Computed values

With r²SCAN+rVV10, we obtain for Fd-3m YRh2(111) on P63/mmc Ti2AlC(0001) a W_sep of 3.66 J m-2, a shortest interatomic distance across the interface of 2.60 angstrom and a V_CPD of -1.44 eV.